Calculations on Fr2LiGa3F12 (space group R-3m) with r²SCAN yield an EFG Vzz (Fr) of 2.95 ×10²¹ V/m², a (Vxx − Vyy)/Vzz at the Fr site of 0.00, an EFG Vzz (Li) of -0.017 ×10²¹ V/m², a (Vxx − Vyy)/Vzz at the Li site of 0.00, a Li quadrupolar coupling constant CQ (absolute value) of 0.017 MHz and a highest ν_NQR(Li) of 0.008 MHz. With r²SCAN, we obtain for Ni2Pd8Al (space group C2/m) an EFG Vzz (Ni) of 2.58 ×10²¹ V/m², a (Vxx − Vyy)/Vzz at the Ni site of 0.86, a Ni quadrupolar coupling constant CQ (absolute value) of 10.1 MHz, a highest ν_NQR(Ni) of 5.64 MHz, an EFG Vzz (Al) of -0.77 ×10²¹ V/m² and a (Vxx − Vyy)/Vzz at the Al site of 0.32. With r²SCAN+U, we obtain for CuMgPt2O6 (space group Cmmm) an EFG Vzz (Cu) of 1.34 ×10²¹ V/m², a (Vxx − Vyy)/Vzz at the Cu site of 0.91, a Cu quadrupolar coupling constant CQ (absolute value) of 7.15 MHz, a highest ν_NQR(Cu) of 4.03 MHz, an EFG Vzz (Mg) of 2.28 ×10²¹ V/m² and a (Vxx − Vyy)/Vzz at the Mg site of 0.26. Calculations on BaCeAg2Cl8 (space group P-1) with r²SCAN+rVV10 yield an EFG Vzz (Ag) of -2.74 ×10²¹ V/m², a (Vxx − Vyy)/Vzz at the Ag site of 0.43, an EFG Vzz (Ba) of 4.46 ×10²¹ V/m², a (Vxx − Vyy)/Vzz at the Ba site of 0.94, a Ba quadrupolar coupling constant CQ (absolute value) of 25.4 MHz and a highest ν_NQR(Ba) of 14.5 MHz.